crystal	symmetry	case	method	remark	result
triclinic YMgZn11	P1, no. 1	closely spaced dopants	r²SCAN+rVV10	doubtful: the reference from which the result counts may be unsound	interaction energy of the pair (negative for attraction) 0.103 eV
orthorhombic copper(II) metasilicate	Pmma, no. 51	-	optB86b-vdW	not the ground state	largest spin moment on one atom 0.638 μB
Cs4Pd2Te3Se	Pm	-	HSE06 hybrid DFT	-	density 5.383 g/cm³; mean distance to the nearest neighbour 2.934 Å; lattice constant a 7.068 Å; lattice constant b 4.024 Å; lattice constant c 13.08 Å; β of the conventional cell 90.44 °
tetragonal MgCdRh8Zn4Ge2	I4/mmm, no. 139	-	r2SCAN meta-GGA	-	formation energy -0.51 eV/atom
trigonal InAl3PAs3	P3m1, no. 156	N(P) (next to 3 Al and 1 In), on 1 of 6 sublattice sites	HSE06 hybrid DFT	-	calculated widest gap near the Fermi level 0.764 eV; calculated gap between filled and empty levels 0.764 eV
monoclinic Sn2PtS6	C2/m, no. 12	-	r²SCAN+D3(BJ)	-	mean electron effective mass 0.46 m_e
hexagonal CaRh3Ga2	P6/mmm, no. 191	Zn(Ga), on 1 of 12 sublattice sites	GGA-PBEsol	-	density of states within about 0.4 eV of the Fermi level 0.615 states/eV per atom
Au2Cu2Sn	P4/mbm	-	AM05	-	density of states within about 0.4 eV of the Fermi level 0.269 states/eV per atom
MgTaRu2	Fm-3m	(110) surface, 6.6 Å film	GGA-PBEsol	-	surface energy 2.46 J/m2
tetragonal BeHg4Te5	I-4, no. 82	-	SevenNet-l3i5 (machine-learned potential)	-	formation energy -0.21 eV/atom
Ba3CaMg	Cmcm	-	SCAN+rVV10	-	density of states within about 0.2 eV of the Fermi level 1.433 states/eV per atom
orthorhombic In8N3As5	Pmm2, no. 25	Se(As) (site 1 of 3), on 1 of 10 sublattice sites	PET-MAD-S 1.6 (machine-learned potential)	-	substitution energy -0.91 eV
LaPd7	Fm-3m	neutral La vacancy, 32-atom cell	r2SCAN meta-GGA	doubtful	density of states within about 0.4 eV of the Fermi level 1.143 states/eV per atom
rhombohedral RbNbCl6 (11-20)	R-3, no. 148	thickness t = 14.1 Å	GGA-PBEsol	-	ionization energy 7.45 eV
triclinic CrVP2O8F2	P-1, no. 2	neutral Cr(i), 28-atom simulation cell	r²SCAN0	-	calculated gap between filled and empty levels 1.643 eV; net spin moment of the cell 12 μB; largest spin moment on one atom 2.611 μB
trigonal Ni2SbTe3	P-3m1, no. 164	Mn(Ni) (next to 6 Te), on 1 of 12 sublattice sites	GGA-PBEsol	-	substitution energy 0.57 eV
rhombohedral divanadium trioxide	-	Sn(V), on 1 of 16 sublattice sites	r2SCAN meta-GGA	-	lattice constant a 5.018 Å; lattice constant c 14.02 Å; mean distance from the doped site to its 6 nearest neighbours 2.065 Å; change in volume per atom 1.865 %
VIr7	Fm-3m	neutral Ir vacancy (next to 12 Ir), 32-atom cell	r²SCAN+D3(BJ)	-	density of states within about 0.4 eV of the Fermi level 0.759 states/eV per atom
orthorhombic Fe2Pt3Al	Cmmm, no. 65	neutral Va(Al), 36 atoms per supercell, pure elements as reference	PET-OMat-S (machine-learned potential)	-	formation energy 2.12 eV
orthorhombic NaLi7O8	Imm2, no. 44	-	GGA-PBEsol	-	hole mass (harmonic mean over directions) 3.326 m_e; energy of mixing from LiO and NaO in the P42/mnm structure 14.86 meV/atom
monoclinic Cu5Sb (010)	C2/m, no. 12	thickness t = 3.7 Å	r²SCAN+SOC	doubtful	density of states within about 0.2 eV of the Fermi level 0.298 states/eV per atom
TiTaGe	I4/mmm	-	HSE06 hybrid DFT	-	calculated band gap 0.00 eV
tetragonal Fe2Rh8PtAuGa4	I4/mmm, no. 139	-	GGA-PBEsol	-	density 12.17 g/cm³; mean distance to the nearest neighbour 2.593 Å; lattice constant a 5.646 Å; lattice constant c 13.75 Å; mean distance from Au to its 12 nearest neighbours 2.757 Å; mean distance from Pt to its 12 nearest neighbours 2.737 Å
NbW7	P4/mmm	Mo substituting for W (site 4 of 4), 1 in 28	rev-vdW-DF2	doubtful: it includes the strain energy of another functional's geometry	substitution energy -0.02 eV